Compound  Symmetry  Case  Method  Density of states within about 0.4 eV of the Fermi energy [states/eV per atom]
La3InSn3  C2/m  -  EV93  0.702
WZnF6  R-3, #148  neutral V_Zn, 32-atom supercell  PBEsol  0.939
SrAuAs  P-6m2  Hg substituting for Au (site 2 of 2), 1 in 12  r²SCAN  0.149
L11 AgPd  -  neutral V_Ag, 32-atom supercell  LDA  0.564